First-principles data

With r2SCAN meta-GGA, we obtain for C14 Os2Ho a G of 49.5 GPa, an E of 139 GPa, a Poisson's ratio of 0.40, a mass per unit volume of 17.1 g cm⁻³, a bulk modulus (K) of 230 GPa and a universal elastic anisotropy index of 0.07. With r2SCAN meta-GGA, we obtain for monoclinic Y6C2SeS3 [No. 12] a G of 69.0 GPa, an E of 168 GPa, a Poisson's ratio of 0.22, a mass per unit volume of 5.01 g cm⁻³, a bulk modulus (K) of 99.4 GPa and a universal elastic anisotropy index of 0.25. Calculations on monoclinic IrFe [No. 12] with r2SCAN meta-GGA yield a G of 108 GPa, an E of 281 GPa, a Poisson's ratio of 0.31, a mass per unit volume of 15.5 g cm⁻³, a bulk modulus (K) of 240 GPa and a universal elastic anisotropy index of 0.28. Calculations on orthorhombic SnGaPtCa [No. 38] with r2SCAN meta-GGA yield a G of 40.1 GPa, an E of 102 GPa, a Poisson's ratio of 0.28, a mass per unit volume of 8.44 g cm⁻³, a bulk modulus (K) of 71.6 GPa and a universal elastic anisotropy index of 0.98. Calculations on hexagonal CuHoGe [No. 194] with r2SCAN meta-GGA yield a G of 62.2 GPa, an E of 154 GPa, a Poisson's ratio of 0.24, a mass per unit volume of 8.92 g cm⁻³, a bulk modulus (K) of 95.3 GPa and a universal elastic anisotropy index of 0.42. Calculations on monoclinic GaRhLa3 [No. 12] with r2SCAN meta-GGA yield a G of 14.9 GPa, an E of 40.3 GPa, a Poisson's ratio of 0.35, a mass per unit volume of 6.91 g cm⁻³, a bulk modulus (K) of 44.5 GPa and a universal elastic anisotropy index of 1.8. Calculations on trigonal Al3Sc9O2 [No. 164] with r2SCAN meta-GGA yield a G of 57.9 GPa, an E of 143 GPa, a Poisson's ratio of 0.24, a mass per unit volume of 3.36 g cm⁻³, a bulk modulus (K) of 91.4 GPa and a universal elastic anisotropy index of 0.41. Calculations on tetragonal GaPt6La2B [No. 107] with r2SCAN meta-GGA yield a G of 48.8 GPa, an E of 132 GPa, a Poisson's ratio of 0.35, a mass per unit volume of 13.9 g cm⁻³, a bulk modulus (K) of 150 GPa and a universal elastic anisotropy index of 0.02. Calculations on cubic SnAgSb [No. 216] with r2SCAN+rVV10 yield a G of 5.6 GPa, an E of 16.3 GPa, a Poisson's ratio of 0.46, a mass per unit volume of 7.46 g cm⁻³, a bulk modulus (K) of 64.0 GPa and a universal elastic anisotropy index of 11. Calculations on tetragonal SnIr4La2Sb3 [No. 115] with r2SCAN meta-GGA yield a G of 37.0 GPa, an E of 102 GPa, a Poisson's ratio of 0.38, a mass per unit volume of 11.7 g cm⁻³, a bulk modulus (K) of 141 GPa and a universal elastic anisotropy index of 0.50. Calculations on orthorhombic V3MgO7 [No. 62] with r2SCAN+U yield a G of 40.4 GPa, an E of 104 GPa, a Poisson's ratio of 0.28, a mass per unit volume of 3.65 g cm⁻³, a bulk modulus (K) of 75.7 GPa and a universal elastic anisotropy index of 1.6. With r2SCAN meta-GGA, we obtain for PuRuB4 [Pbam] a G of 191 GPa, an E of 448 GPa, a Poisson's ratio of 0.17, a mass per unit volume of 10.5 g cm⁻³, a bulk modulus (K) of 228 GPa and a universal elastic anisotropy index of 0.09.